[HSE06] CaMg2S3 (Immm): calculated band gap Eg = 4.12 eV
[HSE06] Mg2WTeO8 (P2): calculated band gap Eg = 4.47 eV